| Crystal | System | Functional | Remark | Result |
|---|---|---|---|---|
| bare (111) face of platinum | trichloro(cyclopentadienyl)hafnium adsorbed, A = 1.07 nm² per cell | rev-vdW-DF2//r2SCAN+rVV10 | this method missed its lab check on desorption; its electronic state is in doubt | adsorption energy for molecular (undissociated) adsorption, negative if favorable -1.48 eV |
| hydroxylated wz-ZnO(0001) (5.6 μ-OH nm⁻²) | Ga atom (in C2H6GaO; bonded to O and C, and to 2 O of the surface) of the adsorbed product of the step O-GaEt2* + H2O → O-GaEt(OH)* + C2H6 (earlier: GaEt3 binds at O-H and loses Et as C2H6), coverage = 0.92/nm2 | PBEsol ΔSCF on r2SCAN+rVV10 geometries | its lab check passed, but had no case like this; the slab has an unscreened polarization field; the slab's own field lowers the top's lines by roughly 0.2 eV against the substrate's; its calibration, in a metal, may not carry over; the product may have lower forms | EB(Ga 2p3/2) (adsorbate-free surface E_vac = 0, calibrated to one experimental line) 1120.08 eV |
| adsorbate-free Ru (0001) facet | C atom (bonded to H, O and C, and to 2 Ru of the surface) of intact adsorbed MeCHO, coverage = 0.99/nm2 | RPBE ΔSCF on r2SCAN+rVV10 geometries | at best metastable, as a reacted form is lower | C 1s binding energy (referenced to the Fermi level, calibrated to one measured line) 285.61 eV |
| aqueous equilibrium [Ru(H2O)6]³⁺ + C2H4O7P2⁴⁻ ⇌ [Ru(C2H5O7P2)(OH)(H2O)3]⁻ + 2 H2O | ligand, in any protonation state: 1-hydroxyethane-1,1-diphosphonate | PBE0-D3(BJ)/SMD//B3LYP-D4 with no outer waters | the same calculation in ωB97M-V/SMD missed its lab check; the method's mean absolute error on like measurements is 8.8 log units | common logarithm of the equilibrium binding constant at 25 °C 56.0 |
| the aqueous cleavage of the Si-Si bond of SiH2(OH)-SiH3 (a cluster model of silicon) by OH⁻ | 3 further explicit waters, etchant at 1 mol/L, associative path | ωB97M-V/SMD//B3LYP-D4 | this method missed its lab check | gas-phase electronic energy component of the Gibbs free energy of activation at 25 °C 36.1 kJ/mol; implicit solvation contribution to the free energy barrier at 25 °C 8.5 kJ/mol; ZPE contribution to ΔG‡ at 25 °C -1.9 kJ/mol; thermal enthalpy term in the activation free energy at 25 °C -4.9 kJ/mol; entropic contribution (−TΔS‡) to the Gibbs free energy of activation at 25 °C 12.2 kJ/mol |
| p(2×1)-O/Mo(110) (0.5 ML, threefold hollow) | Cl atom (in C3H7Cl2Si; bonded to Si; one of 2 alike) of reacted Si(nPr)Cl3 (split into C3H7Cl2Si (on O) and Cl (on Mo)), coverage = 0.89/nm2 | r2SCAN on r2SCAN+rVV10 geometries | other products may be lower | Bader charge on Cl in the ground state -0.75 e; Cl Bader charge (core-hole state, incl. hole charge) -0.02 e; change in adsorbate Bader electron population from the ground state to the core-hole state (overestimates electron transfer) 0.35 |
| OH/Si(100)-(2×1)-H (one H bonded to each dimer atom) | adsorbed as the whole molecule, 0.85 per square nanometre | r2SCAN+rVV10 | a bond of the surface opens | vacuum level shift upon adsorption -0.17 eV; unsigned net spin moment of the adsorbate by Hirshfeld population analysis 0.01 Bohr magnetons |
| the aqueous oxidation of the Si-Si bond of SiH-Si across the dimer of a nine-atom cage cut from Si(100) and capped with H (a cluster model of silicon) by H2O2 | 3 further explicit waters, etchant at 1 mol/L, multistep oxidation | ωB97M-V/SMD//B3LYP-D4 | this method missed its lab check | electronic energy ΔE of the prereaction complex referenced to the free reactants -24.4 kJ/mol; electronic energy of the first saddle point (Si–O bond making with 2 H transfers) relative to the separated-reactant asymptote 58.9 kJ/mol; electronic energy of the intermediate relative to the separated reactants (with the bond whole) 57.2 kJ/mol; electronic energy of the second transition state relative to the separated reactants (Si-O forms, Si-Si breaks and O-O breaks) 72.6 kJ/mol; electronic energy of the product complex relative to the isolated reactants -506.7 kJ/mol |